DFT results

formula  space group  functional  remark  m$_e$* [m_0]
Na$_6$Ga$_2$As$_3$P  Cm  r2SCAN+D4  -  0.55
In2SeBr4  I4/mmm  PBEsol  -  0.56
MgIn$_2$GeN$_4$  I$\bar{4}$  HLE17  -  0.15
GaAlB2As4  Amm2  PBEsol  doubtful  0.27
GaAl$_6$N$_3$P$_4$  R3m  HSE06  doubtful: the gap is so narrow that the bands may be inverted  0.20
YNbS4  P2/c  PBEsol  -  1.18
Na$_2$RbPS$_4$  I$\bar{4}$2m  HSE06  -  0.70
sodium scandium sulfide NaScS$_2$  P$\bar{3}$m1  TASK  -  1.04
Rb-Ag-Bi compound Rb$_2$AgBi  Cmcm  PBEsol  -  0.17
CdAl$_4$P$_4$S  R3m  BEEF-vdW  -  0.38
scandium indium gallium nitride ScIn$_2$Ga$_2$N$_5$  Imm2  HSE06  -  0.19
AuC$_2$N$_3$  Cmcm  SOGGA  -  0.30
Mg3Zn2Se5  I-4m2  PBEsol  -  0.15
NaMg2AlS4  I-42m  LMBJ  -  0.36
strontium aluminum tin hydride SrAlSnH  P3m1  mTASK  -  0.26
Mg2Si2PAs3  C2  PBEsol  -  0.34
Cd$_3$MgSTe$_3$  R3m  LDA  -  0.08
Ba3SrAg4Te6  Cm  r²SCAN  doubtful  0.43
Cs2Na2Mg4SbAs3  I4mm  r²SCAN  -  0.18
lithium indium zirconium selenide LiInZrSe$_3$  P2$_1$/m  HSE06  -  0.86
Pb3Zn3Te4Se2  P1  rVV10  doubtful  0.27
MgPbSeS  P1  PBEsol  doubtful: it relaxed to a cell whose proportions differ from the given one's by over 8%  0.35
Ra2YSbO6  Fm-3m  PBEsol  -  0.35
LuAlBr5Cl  P1  LDA  -  0.62
titanium manganese tin oxide TiMnSn$_2$O$_8$  Immm  MS-B86bl  -  0.42
magnesium cadmium zinc selenide MgCd$_2$Zn$_2$Se$_5$  R3m  r²SCAN  -  0.13
MgAg$_2$SiSe$_2$S$_2$  Pc  AM05  -  0.18
PbGe$_2$S$_6$  Fdd2  r²SCAN  doubtful  1.21
AsSe$_4$SF  P1  rVV10  -  0.68
BaCd2O3  P-3m1  LDA  -  0.23
K$_2$Li$_2$SSe  P4mm  HSE06  -  0.32
Cs2MgIBr3  Immm  vdW-DF-C09  -  0.39